DFT results

At the r2SCAN + T-matrix and Boltzmann transport level, a Si-on-In substitution in bixbyite In2O3 (space group No. 206) (S6-symmetric In site, charge +1, no free-carrier scattering, 1e20 defects/cm³) (remark: this method missed its lab check on dopants that give free carriers) shows a LTC at room temperature with the defect modelled solely by its mass difference ΔM of 12.9 W/mK.
At the HSE06 (partly with r2SCAN force constants) + T-matrix and Boltzmann transport level, interstitial B in wurtzite AlN (space group P63mc) (charge +3, no free-carrier scattering, 1e20 defects/cm³, averaged over directions) (remark: the same calculation in r2SCAN missed its lab check on dopants that give free carriers; the defect's scattering is probably a little low; from a small supercell, whose images affect the defect strongly) shows a lattice thermal conductivity at room temperature with a boundary scattering length of 20 nm of 23.7 W/mK, a lattice thermal conductivity at room temperature with a boundary scattering length of 100 nm of 43.4 W/mK and a lattice thermal conductivity at room temperature with a boundary scattering length of 1000 nm of 73.5 W/mK.
At the PBEsol (partly with r2SCAN force constants) + T-matrix and Boltzmann transport level, a Mg interstitial in GaN (charge +2, no free-carrier scattering, averaged over directions) (remark: the same calculation in r2SCAN missed its lab check on dopants that give free carriers; the defect's scattering is probably a little low) shows a lattice thermal conductivity (LTC) with 1 × 10^17 defects/cm^3 at room temperature of 224 W/mK, a phononic thermal conductivity at room temperature with 1 × 10¹⁸ defects per cubic centimeter of 220 W/mK, a lattice thermal conductivity (LTC) with 1 × 10^19 defects/cm^3 at room temperature of 190 W/mK, a κL at room temperature with 1 × 10²⁰ defects/cm³ of 115 W/mK and a lattice thermal conductivity (LTC) with 1 × 10^21 defects/cm^3 at room temperature of 53.2 W/mK.
At the r2SCAN + T-matrix and Boltzmann transport level, a C-on-Al substitution in alpha-Al2O3 (space group No. 167) (charge +1, C relaxed off the site, no free-carrier scattering, 1e20 defects/cm³) (remark: this method missed its lab check on dopants that give free carriers; the defect's scattering is probably a little low) shows a κL (⊥ c, 300 K) of 30.0 W/mK and a κL ∥ c at room temperature of 30.8 W/mK.